| compound | space group | case | method | remark | result |
|---|---|---|---|---|---|
| ScCu4P2 | - | thin (11-20)-oriented layer, approximately 8 Å thick, indexed in the ordered unit cell, with Au on the outermost Cu sites | DFT (LDA) | - | density of states within about 0.2 eV of the Fermi level 0.245 states/eV per atom |
| La3Ag2Al4 | - | thin (001)-oriented layer, approximately 8 Å thick, indexed in the unit cell of the ordered structure | DFT-PBEsol | - | density of states within about 0.2 eV of the Fermi level 0.546 states/eV per atom |
| Sr2CuGe2 | No. 12 | - | vdW-DF3-opt2 | - | density of states within about 0.2 eV of the Fermi level 0.502 states/eV per atom |
| ZrTaRu(100) | No. 107 | 11.1 Å slab | DFT-r2SCAN | - | density of states within about 0.2 eV of the Fermi level 0.665 states/eV per atom |
| TaSn(001) | No. 198 | 13.5 Å slab | optB88-vdW | - | density of states within about 0.2 eV of the Fermi level 0.520 states/eV per atom |
| Ta5Ru(100) | No. 12 | 9.7 Å slab | DFT-r2SCAN | - | density of states within about 0.2 eV of the Fermi level 0.899 states/eV per atom |
| TaPd2Cu | P4/mmm | (110) surface, 10.0 Å film | rev-vdW-DF2 | - | density of states within about 0.2 eV of the Fermi level 0.648 states/eV per atom |
| Ti2GaSi3 | Amm2 | (010) surface, 3.6 Å film | DFT-PBEsol | - | density of states within about 0.2 eV of the Fermi level 1.014 states/eV per atom |
| Hf3Si | - | thin (100)-oriented layer, roughly 11 Å in thickness, outermost Hf sites occupied by Zr | DFT-r2SCAN | - | density of states within about 0.2 eV of the Fermi level 0.805 states/eV per atom |
| Fe4CoAl | - | thin (110)-oriented layer, roughly 8 Å in thickness, outermost Al sites occupied by Sn | DFT-r2SCAN | - | density of states within about 0.2 eV of the Fermi level 0.508 states/eV per atom; spin polarisation near the Fermi level -42.72 %; largest spin moment on one atom 2.982 μB |
| Nb6Mn7(10-11) | No. 166 | 4.1 Å slab | BEEF-vdW | - | density of states within about 0.2 eV of the Fermi level 1.262 states/eV per atom |
| La3Pt2NiZnSn2 | No. 38 | - | vdW-DF2 | doubtful: the average over energy may be far from the value at the Fermi level itself, and can even change the other way | density of states within about 0.2 eV of the Fermi level 0.610 states/eV per atom |